Calculated properties

Q: What does DFT-r2SCAN give for CaRh$_2$As$_2$ (space group I4/mmm, No. 139)?
A: The interband part of Im ε(ω) at a photon energy of 0.5 eV is 71, the interband part of Im ε(ω) at a photon energy of 0.75 eV is 42, the interband part of Im ε(ω) at a photon energy of 1 eV is 28, the interband part of Im ε(ω) at a photon energy of 1.25 eV is 17, the interband part of Im ε(ω) at a photon energy of 1.5 eV is 14 and the interband part of Im ε(ω) at a photon energy of 2 eV is 16.

Q: What does r2SCAN shifted to the HSE06 gap give for EuNpO3 (space group Pnma)?
A: The static index of refraction (electronic only) is 2.52, the high-frequency dielectric constant is 6.35, the n at 589 nm is 2.80, the Δn (long-wavelength limit) is 0.045, the birefringence at 589 nm is 0.163 and the threshold energy for direct absorption of 1 per micrometer is 1.62 eV.

Task: estimate the DFT-r2SCAN result for PtAlSi (space group F$\bar{4}$3m, No. 216).
Answer: lightness in the CIE L*a*b* color space 70, CIELAB a* 33, CIE b* 27 and C* (CIELAB color) 43

Q: What does DFT-r2SCAN give for Mg$_{15}$In$_4$Ga (space group P4/mmm, No. 123)?
A: The average Bader volume per Mg atom is 10.9 Å3, the average Bader volume per In atom is 55.4 Å3 and the average Bader volume per Ga atom is 50.8 Å3.

Task: estimate the r2SCAN+rVV10 result for LiNpCl$_5$ (space group C2/c, No. 15).
Answer: NN Li–Cl separation 2.35 Å and NN Np–Cl separation 2.57 Å

Task: estimate the r2SCAN+rVV10 result for TlMgInCl$_6$ (space group P$\bar{3}$1c, No. 163).
Answer: CBM effective mass 0.97 m_0

Q: What does DFT-r2SCAN give for Sc$_4$Zr (space group I4/m, No. 87)?
A: The interband part of Im ε(ω) at a photon energy of 0.5 eV is 71, the interband part of Im ε(ω) at a photon energy of 0.75 eV is 49, the interband part of Im ε(ω) at a photon energy of 1 eV is 34, the interband part of Im ε(ω) at a photon energy of 1.25 eV is 29, the interband part of Im ε(ω) at a photon energy of 1.5 eV is 22 and the interband part of Im ε(ω) at a photon energy of 2 eV is 15.

Task: estimate the DFT-r2SCAN result for the 193Ir Mössbauer parameters of V$_6$IrPd (space group Pm$\bar{3}$, No. 200).
Answer: Ir isomer shift relative to Ir metal 2.42 mm/s and Ir quadrupole splitting 0.00 mm/s

Task: estimate the r2SCAN shifted to the HSE06 gap result for Na$_2$LiInP$_2$ (space group Ibam, No. 72).
Answer: static index of refraction (electronic only) 2.73, high-frequency dielectric constant 7.46, n at 589 nm 3.22, Δn (long-wavelength limit) 0.178, birefringence at 589 nm 0.283 and threshold energy for direct absorption of 1 per micrometer 1.96 eV

Q: What does DFT-r2SCAN give for Y$_3$In (space group P6$_3$/mmc, No. 194)?
A: The width of the energy range where the principal components of Re ε differ in sign is 0.00 eV and the mean interband ε″ (800–2500 nm) is 29.

Task: estimate the DFT-r2SCAN result for SmFeB$_4$ (space group Pbam, No. 55).
Answer: mean interband ε″ (800–2500 nm) 27

Task: estimate the DFT-r2SCAN result for La$_2$Pd$_4$CuAl$_3$ (space group P$\bar{4}$m2, No. 115).
Answer: B$_0$ 103 GPa